Within r²SCAN, SrO2 (Cmcm) (+2% biaxial strain in the (001) plane) is found to have a longest Sr–neighbour distance in the first coordination sphere of 2.582 Å and a perpendicular strain ε⊥ along the (001) normal of -0.760 %.

Within r²SCAN, SrKI3 (Cmcm, orthorhombic) (2 GPa) is found to have a longest Sr–neighbour distance in the first coordination sphere of 3.232 Å and a change in cell volume of -9.811 %.

CaFe2O4-type In2SrO4 (-1.6% isotropic strain within the (001) plane) was studied in r²SCAN, where its longest Sr–neighbour distance in the first coordination sphere equals 2.727 Å and its perpendicular strain ε⊥ along the (001) normal equals 1.251 %.

Within r²SCAN, SrLaAg2Ga2 (P-3m1) (+2.4% uniaxial strain along [11-20], other dimensions held) (remark: doubtful: the k-mesh, or the interpolation on it, may be too coarse) is found to have a longest Sr–neighbour distance in the first coordination sphere of 4.068 Å.